Calculated properties

BaSc3Os2Ge in P4/nmm was studied in r²SCAN, where its volume equals 21.9 Å³/atom. Within r²SCAN, Ru₇Sc₈Te₂ in Pma2, #28 is found to have a volume of 19.0 Å³/atom. W15Tc in Pm-3m was studied in r²SCAN, where its volume equals 15.8 Å³/atom. Within r²SCAN+rVV10, NbSeS₂ in P1̄, #2 is found to have a volume of 20.1 Å³/atom. Within r²SCAN+rVV10, BaSb₂Te₄ in R3̄m, #166 is found to have a volume of 35.8 Å³/atom. Within r²SCAN, CaMgNi4 in F-43m is found to have a volume of 14.0 Å³/atom. Within r²SCAN, TaSi₂P₄ in P6₃/mmc, #194 is found to have a volume of 19.9 Å³/atom. B6P in R-3m was studied in HSE06+D3, where its volume equals 8.5 Å³/atom.